First-principles data

Formula	Space group	Case	Theory	Remark	Result
gallium(III) nitride	P6<sub>3</sub>mc, no. 186	wurtzite phase, under uniaxial tensile stress in the [2-1-13] direction	r2SCAN meta-GGA	-	relative change in volume ΔV/V<sub>0</sub> under 1% tensile strain 0.5 %; relative change in volume ΔV/V<sub>0</sub> under 2.5% tensile strain 1.2 %; relative change in volume ΔV/V<sub>0</sub> under 5% tensile strain 2.4 %; relative change in volume ΔV/V<sub>0</sub> under 7.5% tensile strain 3.6 %; relative change in volume ΔV/V<sub>0</sub> under 10% tensile strain 4.8 %; relative change in volume ΔV/V<sub>0</sub> under 12.5% tensile strain 6.0 %
Al	Fm-3m	in tension along [210], other stresses relaxed	r2SCAN meta-GGA	-	relative change in volume ΔV/V<sub>0</sub> under 1% tensile strain 0.4 %; relative change in volume ΔV/V<sub>0</sub> under 2.5% tensile strain 1.0 %; relative change in volume ΔV/V<sub>0</sub> under 5% tensile strain 2.2 %; relative change in volume ΔV/V<sub>0</sub> under 7.5% tensile strain 3.3 %; relative change in volume ΔV/V<sub>0</sub> under 10% tensile strain 4.2 %; relative change in volume ΔV/V<sub>0</sub> under 12.5% tensile strain 4.9 %
silicon	Fd-3m, no. 227	ordered alloy with Zn substituting for 1 of 16 Si atoms, Si<sub>15</sub>Zn (F-43m), uncharged cell, stretched in the [111] direction with all other strains free to relax	r2SCAN meta-GGA	-	relative change in volume ΔV/V<sub>0</sub> under 15% tensile strain 9.2 %; relative change in volume ΔV/V<sub>0</sub> under 17.5% tensile strain 11.2 %; relative change in volume ΔV/V<sub>0</sub> under 20% tensile strain 13.2 %; relative change in volume ΔV/V<sub>0</sub> under 22.5% tensile strain 15.3 %
gallium(III) phosphide	F-43m, no. 216	tensile axis ∥ [100], all other σ<sub>ij</sub> = 0	r2SCAN meta-GGA	-	relative change in volume ΔV/V<sub>0</sub> under 1% tensile strain 0.4 %; relative change in volume ΔV/V<sub>0</sub> under 2.5% tensile strain 1.0 %; relative change in volume ΔV/V<sub>0</sub> under 5% tensile strain 2.2 %; relative change in volume ΔV/V<sub>0</sub> under 7.5% tensile strain 3.4 %; relative change in volume ΔV/V<sub>0</sub> under 10% tensile strain 4.8 %; relative change in volume ΔV/V<sub>0</sub> under 12.5% tensile strain 6.2 %
molybdenum disilicide	I4/mmm, no. 139	C11b structure, uniaxial compression along [001], all other stress components relaxed	r2SCAN meta-GGA	-	relative volume change at 0.8% compressive strain -0.5 %; relative volume change at 2% compressive strain -1.3 %; relative volume change at 4% compressive strain -2.6 %; relative volume change at 6% compressive strain -3.9 %; relative volume change at 8% compressive strain -5.1 %; relative volume change at 10% compressive strain -6.1 %
silicon carbide	P6<sub>3</sub>mc, no. 186	4H structure, tensile strain applied along [0001], other strain components free to relax	r2SCAN meta-GGA	-	relative change in volume ΔV/V<sub>0</sub> under 15% tensile strain 14.1 %; relative change in volume ΔV/V<sub>0</sub> under 16.2% tensile strain 15.4 %; relative change in volume ΔV/V<sub>0</sub> under 17.5% tensile strain 16.7 %
MgO	Fm-3m	in tension along [111], other stresses relaxed	r2SCAN meta-GGA	-	relative change in volume ΔV/V<sub>0</sub> under 15% tensile strain 13.3 %
gallium(III) arsenide	F-43m, no. 216	ordered alloy with P substituting for 1 of 4 As atoms, Ga<sub>4</sub>As<sub>3</sub>P (P-43m), uncharged cell, stretched in the [111] direction with all other strains free to relax	r2SCAN meta-GGA	-	relative change in volume ΔV/V<sub>0</sub> under 15% tensile strain 11.8 %; relative change in volume ΔV/V<sub>0</sub> under 17.5% tensile strain 14.4 %
aluminum nitride	P6<sub>3</sub>mc, no. 186	wurtzite phase, under pure shear stress on the (11-22) plane in the [-1-123] direction	r2SCAN meta-GGA	-	ΔV/V<sub>0</sub> at shear strain γ = 1.4% 0.0 %; ΔV/V<sub>0</sub> at shear strain γ = 3.5% 0.1 %; ΔV/V<sub>0</sub> at shear strain γ = 7% 0.1 %; ΔV/V<sub>0</sub> at shear strain γ = 10.5% 0.1 %; ΔV/V<sub>0</sub> at shear strain γ = 14% -0.1 %; ΔV/V<sub>0</sub> at shear strain γ = 17.5% -0.4 %
tungsten	Im-3m, no. 229	tensile axis ∥ [211], all other σ<sub>ij</sub> = 0	r2SCAN meta-GGA	-	relative change in volume ΔV/V<sub>0</sub> under 15% tensile strain 5.9 %; relative change in volume ΔV/V<sub>0</sub> under 16.2% tensile strain 6.2 %; relative change in volume ΔV/V<sub>0</sub> under 17.5% tensile strain 6.5 %; relative change in volume ΔV/V<sub>0</sub> under 18.8% tensile strain 6.7 %; relative change in volume ΔV/V<sub>0</sub> under 20% tensile strain 6.4 %
tantalum mononitride	P-6m2, no. 187	WC structure, uniaxial tensile stress along [2-1-10] superimposed on a constant 8 GPa hydrostatic pressure, stress and strain measured from the pressurized state	r2SCAN meta-GGA	-	relative change in volume ΔV/V<sub>0</sub> under 27.5% tensile strain 10.9 %
ruthenium aluminide	Pm-3m, no. 221	[111] tensile test at a constant confining pressure of 4 GPa, other stresses relaxed, stress and strain measured from the hydrostatically compressed state	r2SCAN meta-GGA	run without spin, though a magnetic state lies lower at the highest stress	relative change in volume ΔV/V<sub>0</sub> under 1% tensile strain 0.5 %; relative change in volume ΔV/V<sub>0</sub> under 2.5% tensile strain 1.2 %; relative change in volume ΔV/V<sub>0</sub> under 5% tensile strain 2.4 %; relative change in volume ΔV/V<sub>0</sub> under 7.5% tensile strain 3.6 %; relative change in volume ΔV/V<sub>0</sub> under 10% tensile strain 4.7 %; relative change in volume ΔV/V<sub>0</sub> under 12.5% tensile strain 5.7 %